Calculated properties

1. negatively charged NV center in cubic SiC strained by (+2%, +2%, −2%): VASP (PBE, k-mesh) zero-phonon line 0.7133 eV, Huang-Rhys factor S 0.884, radiative lifetime 205 ns
2. hexagonal boron nitride with substitutional carbon at sites B(0,0), B(1,2), N(1,1) and N(1,2): our DFT code (PBE) zero-phonon line 1.810 eV, Huang-Rhys factor S 2.09, Stark dipole 16.2 D, triplet above the ground state 1.46 eV
3. NV⁻ center in diamond under (−0.3, −0.3, +1)% strain: our DFT code (r2SCAN) zero-phonon line 2.127 eV, Huang-Rhys factor S 2.59, radiative lifetime 18.9 ns, Stark dipole along z 2.54 D
4. OV⁰ in 3C-SiC with cap Ge+Ge+Ge at (+1, +1, +1.2)% strain: VASP (PBE, k-mesh) zero-phonon line 0.9649 eV, Huang-Rhys factor S 1.04, radiative lifetime 86.4 ns